With LDA, we obtain for orthorhombic HfNb2P (Cmcm) (under an applied pressure of 20 GPa) a density of states N(E) averaged over approximately EF ± 0.2 eV of 0.484 states/eV per atom.
Calculations on hexagonal ordered ZnW0.5Mo0.5N2 (P-6m2) with AM05 (remark: doubtful: the gap is so narrow that the bands may be inverted) yield a direction-averaged hole mass mh (harmonic mean) of 0.734 mₑ.
Calculations on hexagonal InBr2I (P63/mmc) with SevenNet-l3i5 (machine-learned potential) (remark: doubtful: it relaxed to a cell whose proportions differ from the given one's by over 8%) yield an atomic volume of 47.2 Å^3/atom.
With r²SCAN0, we obtain for hexagonal K2NbVS4 (P-6m2) a calculated band gap of 1.23 eV.